Simulation summary

| compound | system | functional | remark | ΔBE(Ti 2p3/2) vs. the substrate peak [eV] |
|---|---|---|---|---|
| hydroxylated anatase TiO2 (001) facet with 4.7 singly coordinated OH groups per nm² | surface Ti atom (bonded to 5 O, and to Cl of the adsorbate; 1.6 Å below the adsorbate-free surface's top heavy atom; one of 2 alike) beside intact adsorbed TiCl4, coverage 0.78 × 10¹⁴ cm⁻² | PBEsol ΔSCF on r²SCAN+rVV10 geometries | its lab check passed, but had no case like this; the real surface's full reconstruction is left out; a bond of the surface opens; less sure for a transition metal in a compound | -0.14 |